Simulation summary

## Sr2LaTaO6 (Pc)
DFT (r2SCAN) results
total magnetic moment per atom: 0.00 Bohr magnetons per atom